First-principles data

formula, symmetry, system, theory, remark, result
BaCa5Te6, C2/m, "Te vacancy, site 8j at 0.24 0.33 0.74", r²SCAN+rVV10 with HSE06 band edges, further charges may be stable, FWHM at room temperature of the luminescence from hole capture by a centre of charge +1 0.42 eV
YSc3O6, Ia-3, O_i, HSE06, -, emission bandwidth at room temperature for electron capture by a center of charge +1 0.90 eV
Au3NbTe4, P-43m, Co_Nb, r²SCAN+rVV10 with HSE06 band edges, -, FWHM at room temperature of the luminescence from hole capture by a centre of charge -2 0.25 eV
Zn2MoO4(TeO3), P21, "Co_Zn, site 2a at 0.02 0 0.26", r²SCAN with HSE06 band edges, -, emission bandwidth at room temperature for electron capture by a center of charge +1 0.56 eV
BaZrO3, R-3c, Al_Zr, r²SCAN with HSE06 band edges, further charges may be stable, emission bandwidth at room temperature for electron capture by a center of charge 0 0.66 eV
Mg6GeO8, Fm-3m, Mg on Ge's site, r²SCAN with HSE06 band edges, further charges may be stable, emission bandwidth at room temperature for electron capture by a center of charge -1 0.72 eV
Ca3AlP3, Pnma, "Li_Ca, site 4c at 0.27 0.25 0.29", r²SCAN with HSE06 band edges, -, emission bandwidth at room temperature for electron capture by a center of charge 0 0.31 eV
Sr2Bi2O7, Imma, O_i, r²SCAN with HSE06 band edges, -, FWHM at room temperature of the luminescence from hole capture by a centre of charge 0 0.42 eV